Calculations on Br3Ho2N (space group C2/m) with r2SCAN+rVV10 yield a field gradient Vzz (N) of 1.93 ×10²¹ V/m², a field gradient's asymmetry (N) of 0.26, a quadrupole coupling size (N) of 0.954 MHz and a highest NQR line (N) of 0.779 MHz.
Calculations on Hf2O5Se2Y2 (space group I4/mmm) with r2SCAN yield a field gradient Vzz (Se) of -0.10 ×10²¹ V/m² and a field gradient's asymmetry (Se) of 0.00.
With r2SCAN, we obtain for BGaHO9P2Rb (space group P21/c) a field gradient Vzz (Rb) of 2.82 ×10²¹ V/m², a field gradient's asymmetry (Rb) of 0.83, a quadrupole coupling size (Rb) of 9.11 MHz, a highest NQR line (Rb) of 5.05 MHz, a field gradient Vzz (Ga) of -2.60 ×10²¹ V/m² and a field gradient's asymmetry (Ga) of 0.39.
Calculations on CsLiCd2Cl6 (space group C2/c) with r2SCAN+rVV10 yield a field gradient Vzz (Cs) of 6.75 ×10²¹ V/m², a field gradient's asymmetry (Cs) of 0.35, a quadrupole coupling size (Cs) of 0.560 MHz, a highest NQR line (Cs) of 0.119 MHz, a field gradient Vzz (Li) of 0.034 ×10²¹ V/m² and a field gradient's asymmetry (Li) of 0.43.
Calculations on Ag2F6Se (space group C2/m) with r2SCAN yield a field gradient Vzz (Ag) of 8.79 ×10²¹ V/m², a field gradient's asymmetry (Ag) of 0.02, a field gradient Vzz (Se) of -0.27 ×10²¹ V/m² and a field gradient's asymmetry (Se) of 0.07.
With r2SCAN, we obtain for BCa2Pt6Si (space group R-3m) a field gradient Vzz (Ca) of 0.94 ×10²¹ V/m², a field gradient's asymmetry (Ca) of 0.00, a quadrupole coupling size (Ca) of 0.927 MHz, a highest NQR line (Ca) of 0.199 MHz, a field gradient Vzz (Si) of -5.39 ×10²¹ V/m² and a field gradient's asymmetry (Si) of 0.00.
With r2SCAN, we obtain for CuScZr (space group C2/m) a field gradient Vzz (Sc) of -0.92 ×10²¹ V/m², a field gradient's asymmetry (Sc) of 0.69, a quadrupole coupling size (Sc) of 4.91 MHz, a highest NQR line (Sc) of 0.999 MHz, a field gradient Vzz (Zr) of 3.16 ×10²¹ V/m² and a field gradient's asymmetry (Zr) of 0.12.
Calculations on GdLiSi2 (space group Pnma) with r2SCAN yield a field gradient Vzz (Li) of -0.04 ×10²¹ V/m², a field gradient Vzz (Gd) of 11.4 ×10²¹ V/m², a field gradient's asymmetry (Gd) of 0.97, a quadrupole coupling size (Gd) of 350 MHz and a highest NQR line (Gd) of 201 MHz.
With r2SCAN+rVV10, we obtain for Y8ZnTe4S3 (space group R-3m) a field gradient Vzz (Zn) of 1.08 ×10²¹ V/m², a field gradient's asymmetry (Zn) of 0.00, a quadrupole coupling size (Zn) of 3.18 MHz, a highest NQR line (Zn) of 0.954 MHz, a field gradient Vzz (S) of 1.16 ×10²¹ V/m² and a field gradient's asymmetry (S) of 0.71.
Calculations on BaCsF6Rh (space group F-43m) with r2SCAN yield a field gradient Vzz (Cs) of 0.00 ×10²¹ V/m², a field gradient Vzz (Ba) of 0.00 ×10²¹ V/m², a field gradient Vzz (Rh) of 0.00 ×10²¹ V/m², a field gradient Vzz (F) of 13.1 ×10²¹ V/m² and a field gradient's asymmetry (F) of 0.34.
Calculations on C8H10N2O7S (space group P-1) with r2SCAN+rVV10 yield a field gradient Vzz (S) of -2.29 ×10²¹ V/m², a field gradient's asymmetry (S) of 0.48, a quadrupole coupling size (S) of 3.84 MHz and a highest NQR line (S) of 1.99 MHz.
With r2SCAN, we obtain for AuO6RhTe (space group P-31c) a field gradient Vzz (Rh) of -7.19 ×10²¹ V/m², a field gradient's asymmetry (Rh) of 0.00, a field gradient Vzz (Te) of 6.56 ×10²¹ V/m², a field gradient's asymmetry (Te) of 0.00, a field gradient Vzz (O) of -13.7 ×10²¹ V/m² and a field gradient's asymmetry (O) of 0.34.